Relaxed structures from a DFT study of a Ga vacancy near the interface of pseudomorphic Al0.5Ga0.5N on GaN(0001)

They can include metastable forms and reference structures, such as a clean host or a free molecule. Learned potentials proposed many of the starting structures, and made any amorphous part.

A periodic cell (Al40Ga119N160, charge +1), relaxed in r2SCAN:
319
Lattice="12.7344 0 0 0 11.0283 0 0 0 25.6158" pbc="T T T"
N 3.174 1.841 0.689
N 6.359 1.843 0.735
N 9.54 1.84 0.687
N 12.729 1.843 0.732
N 1.581 4.598 0.688
N 4.767 4.6 0.735
N 7.945 4.597 0.688
N 11.135 4.599 0.732
N 3.177 7.358 0.735
N 6.354 7.354 0.689
N 9.542 7.356 0.731
N 12.725 7.356 0.686
N 1.587 10.115 0.734
N 4.764 10.113 0.69
N 7.95 10.114 0.734
N 11.133 10.112 0.685
Ga 4.76 0.92 1.348
Ga 11.129 0.921 1.341
Ga 3.168 3.677 1.344
Ga 9.534 3.677 1.341
Ga 1.577 6.436 1.342
Ga 7.942 6.433 1.343
Ga 6.351 9.19 1.345
Ga 12.721 9.193 1.341
Ga 1.589 0.927 1.357
Ga 7.953 0.926 1.356
Ga 6.36 3.683 1.359
Ga 12.729 3.683 1.353
Ga 4.77 6.439 1.359
Ga 11.138 6.441 1.351
Ga 3.18 9.198 1.36
Ga 9.546 9.198 1.351
N 1.581 0.932 3.319
N 4.754 0.928 3.316
N 7.94 0.928 3.317
N 11.126 0.929 3.305
N 3.162 3.684 3.31
N 6.344 3.684 3.321
N 9.525 3.684 3.306
N 12.716 3.685 3.313
N 1.573 6.443 3.307
N 4.757 6.438 3.321
N 7.934 6.439 3.309
N 11.126 6.444 3.31
N 3.17 9.199 3.323
N 6.344 9.195 3.312
N 9.535 9.2 3.31
N 12.719 9.202 3.306
Ga 6.346 1.846 3.95
Ga 9.533 1.847 3.938
Ga 12.719 1.847 3.941
Ga 1.571 4.606 3.938
Ga 4.75 4.6 3.95
Ga 7.934 4.602 3.946
Ga 11.119 4.604 3.933
Ga 3.165 7.359 3.946
Ga 6.344 7.359 3.949
Ga 9.528 7.36 3.932
Ga 12.716 7.365 3.937
Ga 1.576 10.122 3.943
Ga 7.939 10.115 3.937
Ga 11.126 10.12 3.936
Ga 3.168 1.853 3.953
Ga 4.759 10.122 3.952
N 6.338 1.85 5.921
N 9.527 1.848 5.899
N 3.163 1.867 5.925
N 12.72 1.853 5.911
N 1.557 4.614 5.9
N 4.733 4.598 5.923
N 7.917 4.602 5.912
N 11.108 4.608 5.897
N 3.16 7.36 5.917
N 6.329 7.357 5.916
N 9.517 7.364 5.894
N 12.707 7.372 5.9
N 1.575 10.133 5.911
N 4.751 10.131 5.92
N 7.931 10.116 5.901
N 11.12 10.124 5.897
Ga 7.937 0.925 6.529
Ga 11.122 0.933 6.524
Ga 9.515 3.686 6.524
Ga 12.702 3.697 6.525
Ga 1.557 6.447 6.529
Ga 7.929 6.443 6.532
Ga 11.111 6.45 6.518
Ga 3.16 9.202 6.537
Ga 6.341 9.198 6.538
Ga 9.528 9.202 6.524
Ga 12.713 9.213 6.525
Ga 1.581 0.942 6.55
Ga 4.745 0.94 6.557
Ga 3.129 3.704 6.555
Ga 6.325 3.686 6.554
Ga 4.744 6.429 6.554
N 7.938 0.92 8.491
N 11.129 0.941 8.485
N 1.602 0.963 8.535
N 4.729 0.954 8.54
N 3.072 3.733 8.549
N 6.294 3.685 8.538
N 9.497 3.687 8.484
N 12.681 3.704 8.491
N 4.731 6.399 8.54
N 7.92 6.441 8.493
N 1.542 6.46 8.493
N 11.104 6.458 8.477
N 3.161 9.198 8.502
N 6.333 9.19 8.502
N 9.531 9.205 8.487
N 12.721 9.231 8.485
Ga 6.358 1.834 9.136
Ga 9.532 1.849 9.113
Ga 12.715 1.865 9.11
Ga 7.91 4.604 9.124
Ga 11.079 4.621 9.103
Ga 6.325 7.343 9.129
Ga 3.144 7.357 9.117
Ga 9.511 7.367 9.113
Ga 12.686 7.395 9.102
Ga 1.58 10.14 9.126
Ga 4.748 10.123 9.127
Ga 7.935 10.107 9.12
Ga 11.122 10.134 9.114
Ga 3.169 1.927 9.179
Ga 4.679 4.559 9.182
Ga 1.478 4.657 9.211
N 6.412 1.796 11.088
N 9.564 1.842 11.068
N 0.039 1.922 11.066
N 7.906 4.585 11.08
N 11.093 4.626 11.057
N 3.118 7.299 11.075
N 6.286 7.282 11.088
N 9.504 7.359 11.072
N 12.695 7.404 11.054
N 4.751 10.117 11.084
N 7.938 10.076 11.079
N 11.147 10.145 11.07
N 1.618 10.194 11.087
N 3.322 2.113 11.246
N 4.583 4.334 11.254
Ga 0.042 3.805 11.609
Ga 1.496 6.35 11.626
Ga 7.998 0.885 11.712
Ga 1.621 1.028 11.728
Ga 11.169 0.959 11.709
Ga 6.374 3.599 11.748
Ga 9.532 3.676 11.713
Ga 4.678 6.357 11.736
Ga 7.924 6.421 11.722
Ga 11.108 6.463 11.687
Ga 0.008 9.236 11.709
Ga 3.163 9.177 11.709
Ga 6.34 9.154 11.717
Ga 9.554 9.196 11.703
Ga 4.841 0.917 11.756
N 3.346 3.566 11.77
N 3.281 3.584 13.401
N 0.076 3.699 13.573
N 1.573 6.381 13.604
N 11.184 6.449 13.634
N 1.656 0.934 13.652
N 4.803 0.855 13.695
N 8.029 0.913 13.659
N 11.146 0.902 13.668
N 9.552 3.648 13.673
N 6.457 3.656 13.677
N 4.814 6.42 13.659
N 7.941 6.398 13.681
N 6.354 9.142 13.677
N 3.229 9.185 13.651
N 9.604 9.2 13.651
N 12.726 9.168 13.667
Al 1.64 4.57 14.143
Ga 0.028 1.847 14.247
Al 3.244 1.786 14.209
Ga 4.841 4.562 14.234
Ga 11.179 4.594 14.242
Al 0.015 7.338 14.229
Ga 6.419 1.804 14.3
Al 9.583 1.828 14.262
Al 8.002 4.583 14.272
Ga 3.186 7.328 14.255
Al 6.383 7.329 14.263
Ga 9.566 7.346 14.272
Ga 1.611 10.098 14.268
Al 4.8 10.069 14.27
Ga 7.981 10.087 14.278
Al 11.164 10.104 14.255
N 3.183 1.82 16.102
N 1.617 4.543 16.055
N 12.73 7.316 16.124
N 11.132 10.08 16.147
N 6.426 1.835 16.241
N 9.544 1.807 16.152
N 0.056 1.852 16.2
N 4.824 4.586 16.188
N 7.955 4.564 16.159
N 11.21 4.601 16.2
N 6.351 7.315 16.151
N 3.226 7.351 16.206
N 9.602 7.357 16.224
N 1.644 10.119 16.217
N 4.76 10.07 16.156
N 8.007 10.109 16.23
Al 1.623 0.918 16.771
Ga 4.79 0.899 16.795
Al 7.993 0.904 16.806
Ga 11.163 0.906 16.795
Al 0.044 3.671 16.761
Ga 3.205 3.655 16.789
Al 6.399 3.663 16.792
Ga 9.578 3.66 16.798
Ga 1.606 6.399 16.769
Al 4.795 6.417 16.78
Ga 7.973 6.417 16.805
Al 11.172 6.424 16.781
Ga 0.015 9.171 16.791
Al 3.203 9.176 16.792
Ga 6.379 9.168 16.808
Al 9.578 9.181 16.797
N 1.648 0.934 18.666
N 4.756 0.891 18.749
N 8.014 0.929 18.694
N 3.168 3.647 18.74
N 0.062 3.692 18.658
N 6.417 3.689 18.682
N 1.575 6.395 18.73
N 4.824 6.438 18.673
N 11.195 6.444 18.674
N 3.232 9.196 18.681
N 9.603 9.202 18.687
N 12.72 9.16 18.747
N 11.134 0.894 18.751
N 9.542 3.65 18.753
N 7.943 6.407 18.758
N 6.35 9.161 18.76
Ga 0.03 1.839 19.32
Al 3.194 1.826 19.327
Ga 6.39 1.833 19.33
Al 9.567 1.828 19.331
Al 1.605 4.582 19.324
Ga 4.799 4.59 19.331
Al 7.972 4.584 19.328
Ga 11.174 4.592 19.322
Al 0.013 7.338 19.319
Ga 3.203 7.342 19.323
Al 6.374 7.338 19.329
Ga 9.577 7.347 19.33
Ga 1.615 10.107 19.323
Al 4.783 10.096 19.328
Ga 7.983 10.102 19.336
Al 11.156 10.098 19.327
N 3.157 1.813 21.217
N 9.526 1.812 21.221
N 1.566 4.569 21.215
N 7.933 4.568 21.22
N 6.337 7.324 21.22
N 12.71 7.325 21.213
N 4.747 10.084 21.219
N 11.117 10.084 21.219
N 0.043 1.854 21.282
N 6.406 1.851 21.29
N 4.814 4.607 21.289
N 11.186 4.608 21.284
N 3.222 7.363 21.284
N 9.592 7.364 21.29
N 1.631 10.125 21.284
N 7.998 10.121 21.294
Al 1.604 0.918 21.863
Ga 4.774 0.908 21.865
Al 7.971 0.917 21.865
Ga 11.144 0.91 21.862
Al 0.014 3.674 21.863
Ga 3.182 3.666 21.865
Al 6.379 3.673 21.865
Ga 9.552 3.667 21.863
Ga 1.591 6.422 21.863
Al 4.785 6.431 21.865
Ga 7.957 6.422 21.863
Al 11.157 6.431 21.862
Ga 0 9.18 21.86
Al 3.194 9.188 21.861
Ga 6.364 9.179 21.865
Al 9.564 9.188 21.865
N 1.629 0.939 23.759
N 4.74 0.898 23.825
N 7.994 0.94 23.762
N 11.11 0.899 23.822
N 0.037 3.696 23.759
N 3.149 3.655 23.824
N 6.402 3.696 23.761
N 9.517 3.656 23.823
N 1.558 6.412 23.823
N 7.923 6.413 23.824
N 4.81 6.452 23.761
N 11.18 6.453 23.758
N 3.219 9.209 23.759
N 6.331 9.169 23.825
N 9.587 9.21 23.761
N 12.701 9.17 23.821
Ga 0.006 1.84 24.393
Al 3.18 1.836 24.402
Ga 6.371 1.84 24.395
Al 9.547 1.836 24.4
Al 1.588 4.593 24.402
Ga 4.779 4.597 24.395
Al 7.954 4.593 24.401
Ga 11.147 4.598 24.392
Ga 3.188 7.355 24.395
Al 6.362 7.35 24.402
Ga 9.555 7.354 24.392
Al 12.731 7.351 24.4
Ga 1.597 10.112 24.393
Al 4.771 10.107 24.403
Ga 7.962 10.112 24.393
Al 11.14 10.108 24.399

A periodic cell (Al40Ga119N160, charge +1), relaxed in r2SCAN:
319
Lattice="12.7344 0 0 0 11.0283 0 0 0 25.6158" pbc="T T T"
N 0.001 1.834 0.733
N 3.181 1.831 0.688
N 6.368 1.834 0.733
N 9.548 1.831 0.688
N 1.589 4.587 0.688
N 4.776 4.589 0.733
N 7.956 4.587 0.689
N 11.144 4.589 0.734
N 3.185 7.345 0.733
N 6.364 7.343 0.688
N 9.552 7.345 0.733
N 12.732 7.343 0.687
N 1.593 10.103 0.733
N 4.772 10.101 0.687
N 7.959 10.105 0.732
N 11.14 10.103 0.686
Ga 4.77 0.909 1.341
Ga 11.137 0.91 1.343
Ga 3.177 3.666 1.343
Ga 9.544 3.667 1.345
Ga 1.586 6.421 1.344
Ga 7.952 6.422 1.344
Ga 6.361 9.178 1.341
Ga 12.728 9.178 1.341
Ga 1.595 0.915 1.353
Ga 7.963 0.916 1.355
Ga 0.005 3.672 1.357
Ga 6.371 3.672 1.358
Ga 4.779 6.427 1.357
Ga 11.147 6.428 1.356
Ga 3.188 9.184 1.354
Ga 9.555 9.186 1.352
N 1.59 0.904 3.313
N 4.774 0.902 3.306
N 7.957 0.907 3.316
N 11.14 0.905 3.308
N 0.003 3.663 3.319
N 3.18 3.657 3.308
N 6.365 3.663 3.32
N 9.547 3.662 3.312
N 1.59 6.411 3.311
N 4.774 6.413 3.318
N 7.954 6.414 3.31
N 11.144 6.417 3.317
N 3.184 9.17 3.315
N 6.364 9.169 3.306
N 9.551 9.176 3.311
N 12.73 9.169 3.305
Ga 3.183 1.819 3.936
Ga 6.364 1.824 3.944
Ga 9.55 1.824 3.943
Ga 12.733 1.824 3.943
Ga 4.769 4.574 3.948
Ga 7.956 4.578 3.95
Ga 11.143 4.577 3.946
Ga 0.002 7.332 3.945
Ga 3.181 7.33 3.945
Ga 6.364 7.332 3.945
Ga 9.548 7.335 3.937
Ga 1.588 10.09 3.933
Ga 4.776 10.091 3.937
Ga 7.956 10.092 3.935
Ga 11.142 10.093 3.938
Ga 1.595 4.575 3.951
N 0.002 1.821 5.913
N 3.182 1.804 5.898
N 6.36 1.821 5.914
N 9.549 1.818 5.907
N 1.603 4.56 5.922
N 4.759 4.56 5.921
N 7.95 4.568 5.918
N 11.147 4.567 5.916
N 0.007 7.317 5.911
N 3.181 7.317 5.914
N 6.357 7.318 5.911
N 9.548 7.327 5.901
N 1.588 10.081 5.896
N 4.775 10.082 5.899
N 7.955 10.086 5.898
N 11.143 10.086 5.9
Ga 1.593 0.888 6.525
Ga 4.768 0.889 6.527
Ga 7.955 0.896 6.528
Ga 11.142 0.897 6.528
Ga 9.549 3.655 6.54
Ga 7.957 6.409 6.535
Ga 11.14 6.409 6.534
Ga 3.181 9.161 6.519
Ga 6.366 9.16 6.524
Ga 9.548 9.167 6.526
Ga 12.732 9.16 6.524
Ga 3.181 3.62 6.553
Ga 0.009 3.658 6.553
Ga 6.352 3.657 6.553
Ga 1.594 6.394 6.551
Ga 4.768 6.394 6.551
N 1.587 0.871 8.491
N 4.772 0.873 8.492
N 7.951 0.899 8.493
N 11.144 0.899 8.49
N 3.18 3.558 8.546
N 0.034 3.665 8.54
N 6.327 3.665 8.54
N 9.547 3.659 8.505
N 1.603 6.367 8.532
N 4.759 6.367 8.533
N 7.955 6.405 8.495
N 11.14 6.405 8.497
N 6.368 9.145 8.484
N 12.728 9.145 8.483
N 3.18 9.153 8.476
N 9.548 9.167 8.488
Ga 0.004 1.81 9.112
Ga 6.354 1.81 9.114
Ga 9.549 1.816 9.117
Ga 7.944 4.573 9.13
Ga 11.15 4.572 9.132
Ga 0.002 7.312 9.122
Ga 3.18 7.33 9.127
Ga 6.361 7.311 9.123
Ga 9.547 7.328 9.121
Ga 1.582 10.057 9.105
Ga 4.78 10.058 9.102
Ga 7.953 10.082 9.113
Ga 11.143 10.083 9.11
Ga 3.179 1.72 9.216
Ga 1.659 4.534 9.178
Ga 4.702 4.532 9.181
N 0.066 1.828 11.067
N 6.291 1.827 11.07
N 9.551 1.828 11.073
N 7.893 4.571 11.09
N 11.199 4.569 11.094
N 0.022 7.315 11.079
N 6.343 7.314 11.08
N 9.545 7.329 11.083
N 3.179 7.384 11.078
N 1.583 10.08 11.058
N 4.78 10.082 11.053
N 7.947 10.097 11.072
N 11.149 10.099 11.066
N 1.897 4.562 11.246
N 4.465 4.556 11.25
Ga 1.709 0.912 11.611
Ga 4.659 0.906 11.626
Ga 7.934 0.913 11.697
Ga 11.164 0.911 11.706
Ga 0.084 3.642 11.73
Ga 6.275 3.642 11.734
Ga 9.545 3.665 11.714
Ga 7.944 6.419 11.725
Ga 11.15 6.421 11.714
Ga 4.725 6.469 11.745
Ga 3.182 9.204 11.698
Ga 6.361 9.177 11.714
Ga 9.55 9.184 11.702
Ga 12.732 9.178 11.713
N 3.174 3.862 11.774
Ga 1.635 6.472 11.754
N 3.154 3.806 13.4
N 4.722 0.942 13.605
N 1.642 0.982 13.576
N 7.982 0.961 13.642
N 3.213 9.245 13.643
N 11.117 0.924 13.665
N 0.039 3.722 13.653
N 6.384 3.72 13.657
N 9.517 3.679 13.672
N 7.923 6.436 13.684
N 1.557 6.484 13.694
N 4.805 6.517 13.674
N 11.175 6.473 13.66
N 6.334 9.204 13.673
N 9.581 9.228 13.651
N 12.703 9.205 13.673
Al 3.184 1.896 14.145
Ga 0.011 1.857 14.247
Al 1.575 4.67 14.208
Ga 4.785 4.666 14.232
Al 4.769 10.147 14.238
Ga 1.597 10.151 14.249
Ga 6.357 1.856 14.252
Al 9.55 1.858 14.252
Al 7.958 4.618 14.259
Ga 11.138 4.618 14.271
Ga 3.183 7.409 14.297
Al 6.376 7.393 14.272
Ga 9.55 7.374 14.277
Al 12.722 7.394 14.271
Ga 7.961 10.133 14.271
Al 11.14 10.133 14.257
N 9.517 1.84 16.143
N 3.149 1.886 16.058
N 1.575 4.601 16.101
N 7.924 4.598 16.148
N 4.739 10.13 16.132
N 11.109 10.114 16.148
N 0.034 1.878 16.2
N 6.391 1.877 16.204
N 4.793 4.64 16.186
N 11.175 4.634 16.222
N 3.212 7.407 16.237
N 6.335 7.363 16.158
N 9.579 7.391 16.23
N 12.7 7.362 16.158
N 1.624 10.167 16.204
N 7.988 10.15 16.224
Al 7.961 0.944 16.79
Ga 11.136 0.938 16.794
Al 1.605 0.963 16.764
Ga 4.755 0.955 16.772
Al 0.012 3.702 16.773
Ga 3.175 3.705 16.789
Al 6.366 3.701 16.778
Ga 9.543 3.691 16.799
Ga 1.584 6.455 16.794
Al 4.779 6.466 16.791
Ga 7.951 6.451 16.805
Al 11.146 6.459 16.799
Al 3.187 9.233 16.791
Ga 6.355 9.219 16.8
Al 9.555 9.215 16.797
Ga 12.729 9.219 16.799
N 4.735 0.926 18.733
N 11.114 0.921 18.75
N 1.635 0.966 18.66
N 7.991 0.96 18.681
N 0.041 3.717 18.667
N 3.151 3.678 18.74
N 6.396 3.717 18.671
N 1.56 6.43 18.748
N 4.809 6.469 18.68
N 11.177 6.471 18.688
N 3.217 9.234 18.681
N 9.585 9.23 18.688
N 9.519 3.675 18.753
N 7.926 6.433 18.759
N 6.331 9.194 18.754
N 12.706 9.194 18.753
Ga 0.013 1.863 19.32
Al 3.178 1.857 19.326
Ga 6.37 1.862 19.323
Al 9.546 1.852 19.327
Al 1.587 4.61 19.327
Ga 4.783 4.618 19.33
Al 7.952 4.609 19.326
Ga 11.153 4.615 19.327
Ga 3.191 7.377 19.326
Al 6.361 7.368 19.328
Ga 9.558 7.374 19.334
Al 12.73 7.368 19.327
Ga 1.601 10.14 19.325
Al 4.768 10.131 19.324
Ga 7.965 10.133 19.331
Al 11.139 10.126 19.329
N 3.147 1.83 21.216
N 9.515 1.827 21.219
N 1.556 4.585 21.217
N 7.921 4.583 21.218
N 6.33 7.343 21.22
N 12.7 7.343 21.219
N 4.739 10.104 21.216
N 11.107 10.1 21.22
N 0.033 1.868 21.283
N 6.396 1.867 21.284
N 4.805 4.623 21.288
N 11.175 4.622 21.288
N 3.214 7.382 21.286
N 9.582 7.38 21.293
N 1.623 10.142 21.286
N 7.989 10.138 21.291
Al 1.596 0.933 21.864
Ga 4.765 0.925 21.864
Al 7.962 0.932 21.863
Ga 11.134 0.925 21.862
Al 0.005 3.688 21.864
Ga 3.174 3.681 21.865
Al 6.37 3.688 21.864
Ga 9.541 3.681 21.863
Ga 1.583 6.439 21.863
Al 4.779 6.446 21.864
Ga 7.948 6.437 21.864
Al 11.148 6.445 21.864
Al 3.188 9.205 21.862
Ga 6.356 9.196 21.863
Al 9.555 9.203 21.866
Ga 12.726 9.196 21.863
N 1.627 0.943 23.76
N 4.74 0.902 23.823
N 7.993 0.944 23.76
N 11.108 0.903 23.823
N 0.036 3.699 23.76
N 3.149 3.658 23.824
N 6.402 3.699 23.76
N 9.516 3.659 23.823
N 1.557 6.415 23.823
N 7.924 6.415 23.824
N 4.81 6.456 23.76
N 11.178 6.456 23.761
N 3.219 9.213 23.759
N 6.332 9.172 23.823
N 9.586 9.214 23.762
N 12.7 9.172 23.823
Ga 0.004 1.843 24.394
Al 3.18 1.838 24.402
Ga 6.372 1.843 24.394
Al 9.547 1.838 24.401
Al 1.588 4.595 24.402
Ga 4.78 4.6 24.394
Al 7.955 4.594 24.402
Ga 11.147 4.599 24.394
Ga 3.188 7.357 24.393
Al 6.363 7.351 24.401
Ga 9.555 7.356 24.393
Al 12.731 7.351 24.401
Ga 1.596 10.114 24.393
Al 4.771 10.109 24.401
Ga 7.963 10.114 24.393
Al 11.14 10.11 24.4

A periodic cell (Al40Ga119N160, charge +1), relaxed in r2SCAN:
319
Lattice="12.7344 0 0 0 11.0283 0 0 0 25.6158" pbc="T T T"
N 0 1.84 0.727
N 3.181 1.838 0.681
N 6.368 1.84 0.728
N 9.548 1.838 0.682
N 1.589 4.595 0.681
N 4.776 4.598 0.727
N 7.956 4.596 0.683
N 11.143 4.598 0.728
N 3.185 7.354 0.728
N 6.365 7.353 0.683
N 9.552 7.354 0.729
N 12.732 7.352 0.683
N 1.592 10.111 0.727
N 4.773 10.109 0.682
N 7.96 10.111 0.729
N 11.14 10.109 0.683
Ga 1.596 0.923 1.345
Ga 4.769 0.917 1.333
Ga 7.964 0.923 1.347
Ga 11.136 0.917 1.333
Ga 0.004 3.68 1.345
Ga 3.178 3.674 1.331
Ga 6.372 3.681 1.345
Ga 9.545 3.674 1.334
Ga 1.586 6.431 1.333
Ga 4.78 6.438 1.345
Ga 7.953 6.431 1.335
Ga 11.147 6.437 1.347
Ga 3.188 9.195 1.345
Ga 6.361 9.188 1.335
Ga 9.556 9.194 1.348
Ga 12.728 9.188 1.334
N 1.591 0.922 3.301
N 4.771 0.92 3.295
N 7.958 0.921 3.304
N 11.136 0.919 3.295
N 3.179 3.677 3.293
N 6.366 3.679 3.303
N 9.546 3.677 3.296
N 12.733 3.68 3.302
N 1.587 6.435 3.295
N 4.775 6.437 3.303
N 7.954 6.434 3.297
N 11.141 6.437 3.304
N 3.183 9.195 3.302
N 6.362 9.191 3.297
N 9.549 9.193 3.305
N 12.729 9.191 3.296
Ga 3.18 1.841 3.929
Ga 6.363 1.84 3.927
Ga 9.548 1.84 3.933
Ga 12.729 1.839 3.925
Ga 1.589 4.598 3.929
Ga 4.771 4.597 3.925
Ga 7.956 4.598 3.933
Ga 11.138 4.597 3.929
Ga 3.179 7.355 3.926
Ga 6.365 7.355 3.933
Ga 9.546 7.353 3.932
Ga 12.731 7.355 3.933
Ga 1.587 10.111 3.928
Ga 4.772 10.113 3.933
Ga 7.955 10.111 3.931
Ga 11.14 10.112 3.934
N 3.181 1.841 5.888
N 6.366 1.839 5.886
N 9.548 1.84 5.891
N 12.729 1.838 5.882
N 1.589 4.598 5.887
N 4.772 4.598 5.886
N 7.957 4.598 5.892
N 11.138 4.598 5.888
N 3.181 7.358 5.885
N 6.366 7.356 5.892
N 9.548 7.353 5.892
N 12.731 7.355 5.891
N 1.589 10.111 5.888
N 4.774 10.112 5.892
N 7.956 10.11 5.891
N 11.14 10.11 5.892
Ga 1.587 0.923 6.518
Ga 4.774 0.924 6.52
Ga 7.957 0.92 6.524
Ga 11.141 0.92 6.523
Ga 3.182 3.679 6.517
Ga 6.364 3.676 6.518
Ga 9.549 3.677 6.524
Ga 12.731 3.674 6.517
Ga 1.592 6.437 6.518
Ga 4.772 6.437 6.519
Ga 7.957 6.435 6.527
Ga 11.141 6.434 6.526
Ga -0.001 9.193 6.525
Ga 3.181 9.194 6.525
Ga 6.365 9.194 6.526
Ga 9.549 9.191 6.525
N 1.583 0.923 8.472
N 4.776 0.925 8.474
N 7.955 0.919 8.483
N 11.136 0.918 8.48
N 3.177 3.68 8.478
N 6.364 3.673 8.474
N 9.546 3.677 8.482
N 12.726 3.672 8.47
N 1.593 6.441 8.469
N 4.769 6.439 8.473
N 7.954 6.434 8.484
N 11.141 6.434 8.485
N -0.001 9.192 8.481
N 3.181 9.198 8.485
N 6.363 9.194 8.483
N 9.547 9.189 8.484
Ga 3.177 1.849 9.129
Ga 6.363 1.84 9.121
Ga 9.547 1.839 9.117
Ga 12.727 1.837 9.116
Ga 1.586 4.597 9.123
Ga 4.764 4.596 9.128
Ga 7.951 4.596 9.117
Ga 11.14 4.594 9.118
Ga 0.003 7.352 9.117
Ga 3.18 7.358 9.117
Ga 6.36 7.353 9.119
Ga 9.546 7.351 9.12
Ga 1.588 10.117 9.121
Ga 4.772 10.119 9.12
Ga 7.955 10.109 9.12
Ga 11.139 10.109 9.117
N 3.184 1.666 11.019
N 1.427 4.691 11.011
N 4.939 4.69 11.017
N 6.374 1.835 11.078
N 9.552 1.835 11.071
N 12.723 1.831 11.074
N 7.972 4.597 11.071
N 11.124 4.592 11.075
N 9.549 7.349 11.077
N 0 7.36 11.07
N 3.185 7.364 11.076
N 6.378 7.373 11.073
N 1.58 10.1 11.077
N 4.785 10.114 11.073
N 7.961 10.109 11.077
N 11.139 10.107 11.07
Ga 1.587 0.934 11.722
Ga 4.782 0.941 11.736
Ga 7.964 0.918 11.713
Ga 11.138 0.914 11.723
Ga 0.012 3.661 11.721
Ga 6.358 3.662 11.725
Ga 9.55 3.659 11.73
Ga 1.612 6.434 11.732
Ga 4.771 6.439 11.72
Ga 7.957 6.431 11.722
Ga 11.149 6.431 11.71
Ga 3.188 9.204 11.711
Ga 6.374 9.201 11.73
Ga 9.552 9.189 11.712
Ga 12.728 9.196 11.728
N 1.618 0.932 13.665
N 4.754 0.896 13.689
N 7.993 0.937 13.662
N 11.111 0.9 13.684
N 0.025 3.692 13.663
N 6.407 3.691 13.666
N 9.521 3.655 13.686
N 1.561 6.426 13.686
N 7.93 6.414 13.683
N 4.811 6.46 13.664
N 11.175 6.451 13.658
N 3.217 9.211 13.661
N 6.341 9.174 13.687
N 9.583 9.208 13.661
N 12.7 9.174 13.685
N 3.158 3.658 13.895
Ga 0.002 1.838 14.286
Al 3.187 1.827 14.259
Ga 6.372 1.837 14.289
Al 9.552 1.836 14.274
Al 1.585 4.602 14.255
Ga 4.777 4.596 14.261
Al 7.963 4.596 14.272
Ga 11.143 4.596 14.283
Al -0.001 7.355 14.27
Ga 3.187 7.355 14.285
Al 6.372 7.354 14.272
Ga 9.554 7.353 14.282
Ga 1.593 10.107 14.284
Al 4.779 10.107 14.273
Ga 7.964 10.111 14.286
Al 11.142 10.11 14.272
N 3.153 1.804 16.174
N 9.519 1.819 16.165
N 0.029 1.854 16.24
N 6.401 1.854 16.242
N 1.549 4.583 16.17
N 4.817 4.618 16.245
N 7.931 4.577 16.164
N 11.171 4.612 16.238
N 6.339 7.335 16.163
N 12.7 7.334 16.162
N 3.215 7.372 16.239
N 9.582 7.369 16.237
N 1.621 10.123 16.239
N 4.746 10.087 16.165
N 7.992 10.127 16.24
N 11.11 10.09 16.164
Al 1.592 0.917 16.807
Ga 4.773 0.91 16.812
Al 7.967 0.921 16.808
Ga 11.134 0.913 16.812
Al 0 3.677 16.805
Ga 3.177 3.671 16.787
Al 6.378 3.679 16.805
Ga 9.544 3.671 16.812
Ga 1.584 6.434 16.809
Al 4.784 6.441 16.804
Ga 7.954 6.429 16.811
Al 11.148 6.436 16.806
Al 3.189 9.194 16.807
Ga 6.363 9.186 16.812
Al 9.557 9.192 16.807
Ga 12.725 9.185 16.811
N 1.626 0.938 18.699
N 7.996 0.939 18.7
N 0.035 3.696 18.698
N 6.404 3.696 18.698
N 4.812 6.454 18.698
N 11.178 6.453 18.698
N 3.22 9.211 18.699
N 9.587 9.21 18.699
N 4.746 0.9 18.769
N 11.111 0.9 18.769
N 3.153 3.658 18.757
N 9.52 3.657 18.769
N 1.561 6.416 18.767
N 7.929 6.415 18.768
N 6.337 9.171 18.769
N 12.703 9.171 18.768
Ga 0.008 1.842 19.338
Al 3.18 1.838 19.332
Ga 6.377 1.843 19.338
Al 9.547 1.836 19.339
Al 1.591 4.591 19.332
Ga 4.781 4.598 19.333
Al 7.956 4.593 19.338
Ga 11.151 4.6 19.339
Al 6.365 7.35 19.337
Al 12.73 7.35 19.337
Ga 3.193 7.357 19.337
Ga 9.56 7.357 19.339
Ga 1.6 10.112 19.339
Al 4.772 10.105 19.338
Ga 7.968 10.113 19.34
Al 11.139 10.106 19.338
N 3.149 1.818 21.226
N 9.516 1.818 21.23
N 1.557 4.575 21.225
N 7.924 4.575 21.229
N 6.333 7.332 21.229
N 12.7 7.332 21.229
N 4.741 10.089 21.23
N 11.108 10.089 21.23
N 0.032 1.857 21.299
N 6.399 1.857 21.299
N 4.807 4.613 21.296
N 11.174 4.614 21.299
N 3.216 7.37 21.298
N 9.583 7.37 21.3
N 1.624 10.127 21.299
N 7.991 10.127 21.3
Al 1.597 0.922 21.866
Ga 4.766 0.915 21.865
Al 7.964 0.922 21.867
Ga 11.134 0.914 21.866
Al 0.005 3.679 21.866
Ga 3.175 3.671 21.864
Al 6.372 3.68 21.866
Ga 9.543 3.671 21.866
Ga 1.584 6.427 21.865
Al 4.781 6.435 21.866
Ga 7.951 6.428 21.866
Al 11.148 6.436 21.868
Al 3.188 9.193 21.867
Ga 6.359 9.185 21.866
Al 9.556 9.193 21.868
Ga 12.726 9.185 21.866
N 1.628 0.941 23.762
N 4.741 0.9 23.825
N 7.994 0.94 23.764
N 11.108 0.9 23.826
N 0.036 3.698 23.762
N 3.149 3.657 23.825
N 6.403 3.698 23.763
N 9.516 3.657 23.826
N 1.558 6.414 23.825
N 7.925 6.414 23.826
N 4.811 6.455 23.762
N 11.178 6.455 23.764
N 3.219 9.211 23.763
N 6.333 9.171 23.826
N 9.586 9.212 23.764
N 12.7 9.171 23.826
Ga 0.005 1.842 24.388
Al 3.181 1.837 24.396
Ga 6.372 1.842 24.388
Al 9.548 1.837 24.397
Al 1.589 4.594 24.396
Ga 4.78 4.598 24.387
Al 7.956 4.594 24.397
Ga 11.147 4.599 24.388
Ga 3.188 7.355 24.388
Al 6.364 7.351 24.397
Ga 9.556 7.356 24.389
Al 12.732 7.351 24.397
Ga 1.596 10.113 24.388
Al 4.772 10.108 24.397
Ga 7.963 10.113 24.389
Al 11.139 10.108 24.398
